Calculated properties

Compound; Case; Functional; Remark; Result
clean Si(001)-2×1, strained by −3.0% in its plane; reaction AsH3(g) → AsH2* + H* (dissociative adsorption) at the two atoms of one dimer (bare Si and bare Si), 2.22 nm² cell; transition-state theory on RPBE//r2SCAN+rVV10; r2SCAN+rVV10 missed its lab check on barriers; log10 of the rate constant of crossing the barrier in s⁻¹ (from the adsorbed state, 800 °C) 10.3
amorphous SiO2 with a surface OH density of 4.1 nm⁻²; etch step (*O)3SiF + HCl(g) + H2O(g) → (*O)2SiClF + *OH + H2O(g) (HCl breaking the Si-O back bond, with H2O as the proton's relay), at the Si that starts bonded to F at 1.58, O at 1.60, O at 1.61 and O at 1.63 Å, whose 1.63 Å bond breaks, 1.45 nm² cell; transition-state theory on HSE06-D3(BJ)//r2SCAN+rVV10 with a CCSD(T) cluster correction; "r2SCAN+rVV10 missed its lab check on barriers; a lower path may exist; one patch of a glass that a learned potential made; one site of one small amorphous model; the reference surface relaxed to a lower form; the surface is metastable, as it has a lower form"; "log10 of the rate constant of crossing the barrier in s⁻¹ (from the adsorbed state, 25 °C) -7.9; log10 of the rate constant of crossing the barrier in s⁻¹ (from the adsorbed state, 250 °C) 1.0; log10 of the rate constant of crossing the barrier in s⁻¹ (from the adsorbed state, 600 °C) 5.8"